crystal	space group	system	method	remark	result
Ge6Ir7Ti4	Im-3m, No. 229	neutral germanium antisite on the iridium site (6-fold site), pure-element reservoirs, 34-atom supercell	hybrid DFT (HSE06)	doubtful: it includes the strain energy of another functional's geometry	ΔEf 5.72 eV
Ag2SrTe2	P-3m1, No. 164	(11-20) facet, 6.9 Å thin film	HISS	-	calculated band gap 2.24 eV
La2PtSi2	C2/m, No. 12	(010) facet, 4.3 Å thin film	hybrid DFT (HSE06)	doubtful: it includes the strain energy of another functional's geometry	surface energy σ 1.23 J/m2
N7Ti2Zr5	I4/mmm, No. 139	-	DFT (PBEsol)	-	C33 578.9 GPa; C44 132.4 GPa; Poisson's ratio (Voigt–Reuss–Hill average) 0.241
BiSb2ScSe6	Cm, No. 8	2D sheet, 1-layer	HISS	doubtful	ionization energy 5.86 eV
Cu4Pb7Sn	P-43m, No. 215	-	PET-OMat-S (machine-learned potential)	-	polycrystalline shear wave velocity 1.117 km/s; Debye temperature from elastic constants 127.4 K
AlCu2Ta	P4mm, No. 99	(110) facet, 9.9 Å thin film	DFT (PBEsol)	-	vacuum work function 4.44 eV
BaTiN2	P4/nmm	V substituting for Ti, 1 in 8	hybrid DFT (HSE06)	doubtful	calculated largest gap near EF 1.286 eV
AlAuTi	F-43m, No. 216	scandium-for-titanium substitution, 1/8 substitution	mBJ	-	net magnetic moment of the simulation cell (spin only) 1 μ_B; maximum spin magnetic moment on a single atom 0.096 μ_B
NaO8S2Tm	P2_1/m, No. 11	(010) facet, 10.3 Å thin film	DFT (PBEsol)	-	magnetization M 0.17 Bohr magnetons per atom
In2S5Zn2	-	neutral zinc vacancy (site 1 of 2) in a sheet, 36-atom supercell	DFT (r2SCAN)	doubtful	net magnetic moment of the simulation cell (spin only) 0.222 μ_B; maximum spin magnetic moment on a single atom 0.490 μ_B
TlSe-type GaInTe2	-	phosphorus-for-indium substitution, 1/8 substitution	DFT (r2SCAN)	doubtful: the cell's symmetry or starting geometry may have kept it from a lower structure	average bond length at the dopant site (10 nearest neighbors) 3.417 Å; relative change in volume per atom -1.881 %